Simulation summary

When the transition state of the gas-phase reaction CoCp(CO) + cyclo[NHSiH2NHSiH2] → CoH(cyclo[NSiH2NHSiH2])Cp(CO) (triplet path; second reactant: a molecular model of a silazane ring of two Si; surface modeled: silicon nitride) is calculated with ωB97X-D3(BJ), the magnitude of the imaginary frequency is 751 cm-1, the total Hirshfeld charge on the first reactant's atoms is 0.19 e and the net spin population on the first reactant's atoms is 2.00.
When the etch step *TaOF2 + *F → TaOF3(g) (the Ta is an adatom, and takes F from the terrace) on Ta(110) with a terrace F coverage of 3.3 nm⁻² (1.23 nm² supercell) is calculated with RPBE//r2SCAN+rVV10 (remark: not checked against measurements), the desorption energy of the gaseous product is 1.45 eV and the desorption energy of the gaseous product (from its lowest adsorbed form found) is 1.82 eV.
When Se-doped InGaZnO4 (R3m, 6.25% of O sites substituted, 3.1×10²¹ cm⁻³) (crystal with Ga and Zn in separate layers, periodic array of neutral dopants, site beside 1 Ga and 3 Zn, at the undoped r2SCAN lattice, site symmetry 3m, no spin-orbit coupling) is calculated with HSE06 on r2SCAN geometries (remark: not checked against measurements; another form is close in energy, and other methods may prefer it), the dopant scattering potential for electrons (rms matrix element times cell volume, between states 1.12 Å⁻¹ apart and 2.69 eV from the band edge) is 53 eV Å³.
We ran transition-state theory on optB88-vdW//r2SCAN+rVV10 (no better than guessing on published processes) on the initial uptake of HfI4 with no inhibitor on clean Cu(111) vs. hydroxylated m-ZrO2(-111) with 4.5 bridging OH/nm² (precursor pressure of 10 Pa) (remark: r2SCAN+rVV10 missed its lab check on sticking probabilities; first steps on ideal surfaces, not a film's selectivity; this approach missed its lab check on selectivity; uptake on Cu(111) may be too high; uptake on ZrO2 may be too high) and found that its log10 of the uptake rate on Cu(111) over that on ZrO2 (150 °C) is 0.0, its log10 of the uptake rate on Cu(111) over that on ZrO2 (250 °C) is 0.0 and its log10 of the uptake rate on Cu(111) over that on ZrO2 (350 °C) is -0.8.
When the reaction SiCl3I* → SiCl2I* + Cl* on Si-terminated TaSi2(10-12) is calculated with RPBE//rev-vdW-DF2 (remark: the reactant is unbound in this method, so this means little), the activation barrier from the adsorbed reactant is 0.69 eV.
We ran r2SCAN with HSE06 band edges on Ta_Y in trigonal yttrium oxyfluoride (remark: spin-orbit coupling matters here, and is left out; less sure for a partly filled d or f shell; the carriers may be the host's own; a charge may not be stable; the host's gap may be too narrow) and found that its transition level above valence band (0/-2) is 6.04 eV, its transition level below conduction band (0/-2) is 0.60 eV, its transition level above valence band (-2/-3) is 6.21 eV and its transition level below conduction band (-2/-3) is 0.43 eV.
When an O vacancy near the interface of a-Al2O3 on In2O3(001) in the bixbyite (Ia-3) structure (5.2 Å into the amorphous Al2O3 from interface 1, total charge 0, reaction: the O vacancy + H2 → 2 H on its cations) is calculated with RPBE (remark: one path at one site in one model; not checked against measurements), the energy of the initial state relative to the neutral site alone and H2 in the gas is 1.11 eV, the energy of the transition state relative to the neutral site alone and H2 in the gas is 2.10 eV and the energy of the final state relative to the neutral site alone and H2 in the gas is -0.05 eV.
We ran r2SCAN+rVV10 on bulk monoclinic (P21/c) HfO2 (remark: not checked against measurements) and found that its volume per cation is 34.14 Å³.
We ran r2SCAN+rVV10 on a free-standing (111) slab of monoclinic (P21/c) ZrO2 with 2 cation layers (4 H2O(ads) per side per cell, cell area 49 Å²) (remark: not checked against measurements) and found that its spacing between cation layers 1 and 2 (counted from the surface, mean of both faces) is 2.851 Å.
We ran a collision-limit estimate on PBE0-D3(BJ) on the gas-phase reaction [InCl2(OAc)]2 → 2 InCl2(OAc) (remark: not checked against measurements) and found that its log10 of an upper bound on the high-pressure rate constant in s⁻¹ (200 °C) is 8.4, its log10 of an upper bound on the high-pressure rate constant in s⁻¹ (300 °C) is 10.3 and its log10 of an upper bound on the high-pressure rate constant in s⁻¹ (400 °C) is 11.6.
When gaseous BrCl⁺ (doublet, cation of: bromine monochloride) is calculated with ωB97X-D3(BJ), the Br-Cl distance is 2.030 Å.
We ran r2SCAN with semicore states on an O atom (bonded to 2 In, 1 Ga and 1 Zn at 1.86 to 2.45 Å) in amorphous In-Ga-Zn oxide (In:Ga:Zn = 2:1:1) (defect-free, quenched sample 6) (remark: such values missed their lab check; a learned potential made the glass; the sign means little, as η is near 1) and found that its quadrupole coupling C_Q of ¹⁷O is -3.15 MHz.
We ran r2SCAN with half a core hole on an O atom (neighbours Ga at 1.86 Å (which has 4 O), Zn at 1.94 Å (4 O), In at 2.21 Å (5 O); 2.61 Å from the defect) at an O vacancy (charge +2; the missing O was bonded to 2 In and 2 Zn; nearest metals Zn at 2.4 Å, In at 2.4 Å, In at 2.4 Å, Zn at 2.9 Å and Zn at 3.4 Å) in amorphous InGaZnO_x (In/Ga/Zn molar ratio 1/1/4) (remark: such values missed their lab check; a learned potential made the glass) and found that its shift of the onset of the O K-edge absorption (relative to the same atom without the defect) is -0.53 eV and its shift of the centroid of the O K-edge absorption (relative to the same atom without the defect) is -0.33 eV.
When a Cl atom (bonded to Ta) of intact adsorbed TaCl5 on bare Ir(111) (coverage 0.98 per nm²) is calculated with RPBE ΔSCF on r2SCAN+rVV10 geometries (remark: its lab check passed, but had no case like this; a charge-transfer final state, so the main line may lie higher), the core-level Cl 2p3/2 binding energy (from the Fermi level, calibrated to one measured line) is 197.99 eV.
We ran ωB97M-V//ωB97X-D3(BJ) on the gas-phase ligand exchange Ir(acac)(CO)2 + Al(CH3)3 → Ir(CH3)(CO)2 + Al(acac)(CH3)2 (acac: acetylacetonate) (remark: not checked against measurements) and found that its reaction enthalpy at 298 K is -27.3 kJ/mol, its Gibbs energy of reaction at 100 °C and 1 bar is -34.2 kJ/mol, its Gibbs energy of reaction at 200 °C and 1 bar is -36.7 kJ/mol, its Gibbs energy of reaction at 300 °C and 1 bar is -39.4 kJ/mol and its Gibbs energy of reaction at 400 °C and 1 bar is -42.1 kJ/mol.
We ran r²SCAN on interstitial H in amorphous In-Zn oxide (In:Zn = 1:2) (156-atom sample no. 3) (remark: a learned potential made the glass; the activation energy is too high, to judge by measurements) and found that its long-range migration barrier from the deepest site (charge +1) is 1.50 eV.